First-principles data

According to r²SCAN, La2Ni3AuGa4 (space group P-4m2) has a density of states at the Fermi level of 0.72 per eV per atom.
At the r²SCAN level, ordered ZrTe₀.₅Se₀.₅ (space group P4mm) shows a density of states at the Fermi level of 0.57 per eV per atom.
According to r²SCAN, Ca₅Pt₃ intermetallic (space group I4/mcm) has a density of states at the Fermi level of 0.30 per eV per atom.
According to r2SCAN+rVV10, SmAuBi₂ intermetallic (space group P4/nmm) has a density of states at the Fermi level of 0.32 per eV per atom.
At the r²SCAN level, Sc5Cu2Ga5 (space group C2/m) shows a density of states at the Fermi level of 0.42 per eV per atom.
At the r²SCAN level, FePt₂Au intermetallic (space group R3̄m) shows a density of states at the Fermi level of 0.57 per eV per atom.
At the r2SCAN+rVV10 level, the copper manganese telluride CuMnTe₂ (space group P4̄m2) shows a density of states at the Fermi level of 0.38 per eV per atom.
At the r²SCAN level, HfFeAl intermetallic (space group Amm2) shows a density of states at the Fermi level of 0.56 per eV per atom.